Compound & System & Theory & Remark & Charge state stable throughout the band gap of amorphous InGa$_3$Zn$_2$O$_8$ [e] \\
\hline
Si_Ga + H near the interface of amorphous HfO$_2$ on amorphous InGa$_3$Zn$_2$O$_8$ & in the amorphous InGa$_3$Zn$_2$O$_8$, 3.0 Å away from interface 1 & HSE & one site in one model; shallow levels aren't counted & 2 \\